DFT results

compound  case  functional  remark  result
N DB (neighbors: 2 Ga, 1 Al) with F added, close to the interface between Al2O3 and Al0.25Ga0.75N(0001)  1.3 Å into the Al0.25Ga0.75N from interface 2, the N face, (000-1), of Al0.25Ga0.75N against Al2O3  HSE06 hybrid DFT  one site in one model; the site was built around H, so may be tight; a lower structure may be missing; not checked against measurements  binding energy (positive if bound) relative to a free F atom (charge 0 before and after) 2.36 eV; binding energy (positive if bound) relative to a free F atom (Fermi level at the VBM of Al0.25Ga0.75N) 2.36 eV
Ga-site Al with added F close to the a-HfO2/a-InGaZnO4 interface  1.0 Å into the amorphous InGaZnO4 from interface 1  HISS  one site in one model; not checked against measurements  binding energy (positive if bound) relative to a free F atom (Fermi level at the CBM of amorphous InGaZnO4) 3.38 eV
Ge dangling bond (backed by three Si) with added F near the interface of SiO2 on relaxed Si0.75Ge0.25(001)  0.6 Å into the Si0.75Ge0.25 from interface 2  HISS  one site in one model; the site was built around H, so may be tight; a lower structure may be missing; not checked against measurements  binding energy (positive if bound) relative to a free F atom (charge 0 before and after) 4.60 eV; binding energy (positive if bound) relative to a free F atom (Fermi level at the VBM of Si0.75Ge0.25) 4.60 eV; binding energy (positive if bound) relative to a free F atom (Fermi level at mid-gap of Si0.75Ge0.25) 4.60 eV; binding energy (positive if bound) relative to a free F atom (Fermi level at the CBM of Si0.75Ge0.25) 4.36 eV
V_O–F complex near the interface of SiO2 with Si(001), model 3  0.4 Å into the amorphous SiO2 from interface 1  HSE06 hybrid DFT  one site in one model; the passivant doesn't stay bonded at the defect; its rebonding leaves an atom further out short of a bond; its depth differs with its charge; not checked against measurements  binding energy (positive if bound) relative to a free F atom (charge 0 before and after) 4.44 eV; binding energy (positive if bound) relative to a free F atom (Fermi level at mid-gap of Si) 4.44 eV; binding energy (positive if bound) relative to a free F atom (Fermi level at the CBM of Si) 4.47 eV
O vacancy with added F near the interface of monoclinic HfO2(001) on amorphous SiO2  0.6 Å into the amorphous SiO2 from interface 1  HISS  one site in one model; not checked against measurements  binding energy (positive if bound) relative to a free F atom (charge +1 before and after) 6.92 eV; binding energy (positive if bound) relative to a free F atom (charge 0 before and after) 4.86 eV; binding energy (positive if bound) relative to a free F atom (Fermi level at the VBM of monoclinic HfO2) 1.36 eV; binding energy (positive if bound) relative to a free F atom (Fermi level at mid-gap of monoclinic HfO2) 4.62 eV
nitrogen dangling bond with three Ga neighbours plus an added F atom, near the interface of SiO2 grown on the polar faces of GaN  1.1 Å into the GaN from interface 2, the N face, (000-1), of GaN against SiO2  r2SCAN meta-GGA  one site in one model; the site was built around H, so may be tight; a lower structure may be missing; the passivant doesn't stay bonded at the defect; the defect moves or rebonds away from this site; not checked against measurements  binding energy (positive if bound) relative to a free F atom (charge -1 before and after) 1.71 eV; binding energy (positive if bound) relative to a free F atom (Fermi level at the CBM of GaN) 2.25 eV
a Ge dangling bond (backed by three Ge) with added F near the interface of GeO2 on Ge(001)  1.4 Å into the Ge from interface 2  r2SCAN meta-GGA  one site in one model; the site was built around H, so may be tight; a lower structure may be missing; not checked against measurements  binding energy (positive if bound) relative to a free F atom (charge 0 before and after) 4.29 eV; binding energy (positive if bound) relative to a free F atom (Fermi level at the VBM of Ge) 4.22 eV; binding energy (positive if bound) relative to a free F atom (Fermi level at mid-gap of Ge) 4.09 eV; binding energy (positive if bound) relative to a free F atom (Fermi level at the CBM of Ge) 3.96 eV
O-site C with added F close to the a-SiO2/a-InGaZnO4 interface  1.7 Å into the amorphous InGaZnO4 from interface 1  HISS  one site in one model; includes a wider rearrangement of the stack; the passivant doesn't stay bonded at the defect; an unsure charge correction; not checked against measurements  binding energy (positive if bound) relative to a free F atom (charge +3 before and after) 5.43 eV
an O vacancy with added F near the interface of amorphous Al2O3 on β-Ga2O3(-201)  3.1 Å into the amorphous Al2O3 from interface 1  r2SCAN meta-GGA  one site in one model; not checked against measurements  binding energy (positive if bound) relative to a free F atom (charge +1 before and after) 7.61 eV
an O vacancy with added F near the interface of HfO2 on Si(001)  6.5 Å into the amorphous HfO2 from interface 1, the upper (001) face of Si against HfO2  HSE06 hybrid DFT  one site in one model; not checked against measurements  binding energy (positive if bound) relative to a free F atom (charge +1 before and after) 6.60 eV; binding energy (positive if bound) relative to a free F atom (Fermi level at the CBM of Si) 6.60 eV
V_O + F near the interface of a-ZrO2 on a-Al2O3  1.9 Å into the amorphous Al2O3 from interface 1  HISS  one site in one model; a lower structure may be missing; not checked against measurements  binding energy (positive if bound) relative to a free F atom (Fermi level at the VBM of amorphous ZrO2) 0.82 eV; binding energy (positive if bound) relative to a free F atom (Fermi level at mid-gap of amorphous ZrO2) 3.75 eV
an N dangling bond (backed by three Ga) with added F near the interface of Si3N4 on the polar faces of Al0.25Ga0.75N  1.0 Å into the Al0.25Ga0.75N from interface 2, the N face, (000-1), of Al0.25Ga0.75N against Si3N4  HISS  one site in one model; the site was built around H, so may be tight; a lower structure may be missing; a nearby site is lower; a lower state of another sort isn't counted; not checked against measurements  binding energy (positive if bound) relative to a free F atom (charge 0 before and after) 1.97 eV; binding energy (positive if bound) relative to a free F atom (Fermi level at the VBM of Al0.25Ga0.75N) 1.97 eV